| Crystal | System | Theory | Remark | Initial-state zinc 1s core-electron binding energy minus its mean value in the film without defects [eV] | Zn 1s binding energy shift in the initial-state approximation, relative to the same atom without the defect [eV] |
|---|---|---|---|---|---|
| low-density amorphous InGaZnO4 (5.24 g/cm³) | Zn atom (bonded to 5 O; 3.95 Å from the defect) at an O vacancy holding two H (charge 0; as two H on metals; the missing O was bonded to 2 In and 2 Zn; nearest metals In at 1.9 Å, In at 2.2 Å, Zn at 2.3 Å, Zn at 2.3 Å and Ga at 3.4 Å) | r2SCAN | not checked against measurements; a learned potential made the glass; with the core hole its sign may differ | 0.07 | 0.07 |